According to DFT (r2SCAN), a (10-10) film of Mg2Ir3Sb (about 8 Å thick (on the ordered crystal's own axes)) has a work function of 4.2 eV.
At the v2-sregTM level, a (10-10) slab of Y3Pt2AuZn3 (about 13 Å thick, with La for the outermost Y) shows a work function of 2.8 eV.
At the HISS level, a (11-20) slab of Ni2Ga2Al (about 8 Å thick (on the ordered crystal's own axes), with Sn for the outermost Al) shows a work function of 4.8 eV.
At the DFT (PBEsol) level, a (100) slab of Ta5Ru (space group C2/m) (9.7 Å film) shows a work function of 4.1 eV.
According to DFT (r2SCAN), a (110) slab of RuNi3Al4 (space group P4/mmm) (6.2 Å film) has a work function of 4.8 eV.
According to mBEEF, a (11-20) slab of Hf2GaN (space group R-3m) (9.5 Å film) has a work function of 3.4 eV.
At the DFT (LDA) level, a (100) slab of NbRh5 (space group Cmmm) (7.7 Å film) shows a work function of 4.8 eV.
According to mBEEF, a (11-20) slab of BaAg2 (space group P6/mmm) (14.4 Å film) has a work function of 2.9 eV.
At the vdW-DF3-opt1 level, a (100) slab of La3Si2C2 (space group I4/mmm) (3.8 Å film) shows a work function of 2.7 eV.
According to hybrid DFT (HSE06), a (100) slab of Cs3PtO4 (space group I4/mmm) (16.8 Å film) has a work function of 4.6 eV.
According to mBEEF, a 2D slab of ScIBr (space group P21/m) (4 layers) has a work function of 3.4 eV.
At the hybrid DFT (HSE06) level, a (110) slab of YScCu (about 12 Å thick (on the ordered crystal's own axes), with Zn for the outermost Cu) shows a work function of 3.3 eV.
At the DFT (r2SCAN) level, a (001) slab of Mg5YAg6 (space group P2/m) (21.3 Å film) shows a work function of 4.1 eV.
According to r2SCAN+SOC, a (010) slab of IrGaGe2 (space group Cmcm) (12.8 Å film) has a work function of 4.7 eV.
According to DFT (PBEsol), a (101) slab of NaPoSe2 (space group I41/amd) (10.7 Å film) has a work function of 3.9 eV.
At the r2SCAN+SOC level, a (10-10) slab of Y2Pt3Cu (space group P63/mmc) (14.1 Å film) shows a work function of 3.5 eV.